Simulation summary

rev-vdW-DF2 predicts that a freestanding sheet of ZrSnS4 (P2/m, no. 10) (1 ML) has a CBM depth below vacuum of 6.45 eV.

WC predicts that the (1 0 0) facet of Pd5Cu2 (C2/m, no. 12) (slab thickness = 10.9 Å) has a N(E) within ~0.2 eV of E_F of 1.360 states/eV per atom.